monoclinic MgRh₃O₆ (space group P2/m) was studied in r²SCAN, where its occupation n_4d per Rh atom equals 7.2, its Rh 4d-band center vs. EF (occupied states) equals -2.80 eV, its occupation n_2p per O atom equals 4.9 and its O 2p-band center vs. EF (occupied states) equals -4.26 eV.

Within r²SCAN, tetragonal Sr₂ZnO₂BrCl (space group I4mm) is found to have an occupation n_3p per Cl atom of 5.7 and an occupied Cl 3p band center relative to the valence band maximum of -4.36 eV.

hexagonal VCr₂B₆ (space group P6/mmm) was studied in r²SCAN, where its occupation n_3d per V atom equals 3.9, its V 3d-band center vs. EF (occupied states) equals -3.30 eV, its occupation n_3d per Cr atom equals 5.0, its Cr 3d-band center vs. EF (occupied states) equals -3.12 eV, its occupation n_2p per B atom equals 2.6 and its B 2p-band center vs. EF (occupied states) equals -6.20 eV.

monoclinic Sc₄ZnGa (space group C2/m) was studied in r²SCAN, where its occupation n_3d per Sc atom equals 1.9, its Sc 3d-band center vs. EF (occupied states) equals -1.22 eV, its occupation n_3d per Zn atom equals 9.9, its Zn 3d-band center vs. EF (occupied states) equals -7.25 eV, its occupation n_4s per Ga atom equals 1.3 and its Ga 4s-band center vs. EF (occupied states) equals -6.42 eV.